First-principles data

We ran GGA-PBEsol on the (001) surface plane of pyrite-type FeTe2 (9.3 Å film) and found that its E_surf is 0.98 J m⁻². When the (10-10) surface plane of Pd2Ag7 (#162) (4.3 Å film) is calculated with HSE (remark: doubtful: it includes the strain energy of another functional's geometry), the E_surf is 1.06 J m⁻². We ran SevenNet-0 (machine-learned potential) on the (110) surface of Pb2SeO4F2 (C2/c) (8.7 Å film) and found that its E_surf is 0.22 J m⁻². When the (110) surface plane of L21 ScNi2Ga (10.5 Å film) is calculated with r2SCAN+rVV10, the E_surf is 1.75 J m⁻².